Crystal	Symmetry	Case	Method	Remark	Result
BeHg3S2Se2	Fmm2	+2% biaxial strain in the (001) plane, other dimensions held	SevenNet-0+D3(BJ) (machine-learned potential)	-	E_strained − E_unstrained 6.529 meV/atom; avg. in-plane stress (+ = tension) 2.075 GPa
KNaTl2I4	P2/m	-	r²SCAN	-	enthalpy of formation -1.28 eV per atom
Hg3Zn2S5	Imm2	-	Stillinger-Weber (force field)	without LO-TO splitting	highest Γ-point phonon frequency 437 cm⁻¹
W4Ag	I4/mmm	-	r²SCAN	-	enthalpy of formation 0.50 eV per atom
K2NaZnF6	I4/m	-	HSE06	-	lowest optical phonon frequency at Γ (imaginary shown as negative) -428.6 cm⁻¹
AlB2P3	P3m1	-	PBEsol	doubtful: the gap is so narrow that the bands may be crossed or inverted	theoretical direct gap E_g,dir 1.444 eV
PtAlO4	Cmmm	-	SevenNet-l3i5 (machine-learned potential)	-	lowest optical phonon frequency at Γ (imaginary shown as negative) 118.4 cm⁻¹
Ga3AlPAs3	Pmm2	-	HSE06	-	theoretical direct gap E_g,dir 1.899 eV
Sr4Pt	P2/m	-	PBEsol+SOC	-	DOS near E_F (about ±0.2 eV) 0.667 states/eV per atom
Nb3CrC4	Pm-3m	-	r²SCAN	-	mean atomic volume 10.9 Å³/atom
MgRuSn	Pmmm	-	HSE06	-	compression modulus 104 GPa
Mg2Ga2S3Te2	P-3m1	-	MACE-MPA-0+D3(BJ) (machine-learned potential)	without LO-TO splitting	highest Γ-point phonon frequency 423 cm⁻¹